We ran DFT (r2SCAN) on a C dopant on a N site adjacent to a Mg dopant on a B site (C_N–Mg_B) in cubic BN (in the q = 0 charge state) (remark: such values missed their lab check, which had only other elements) and found that its initial-state B 1s binding-energy shift from the perfect crystal (mean over 3 atoms 1.9 Å from the defect's centre) is -0.22 eV, its initial-state B 1s binding-energy shift from the perfect crystal (mean over 5 atoms 2.8 Å from the defect's centre) is -0.20 eV, its initial-state B 1s binding-energy shift from the perfect crystal (one atom 3.5 Å from the defect's centre, the lower in value of 2 sorts there) is -0.23 eV and its initial-state B 1s binding-energy shift from the perfect crystal (one atom 3.5 Å from the defect's centre, the higher in value of 2 sorts there) is 0.23 eV.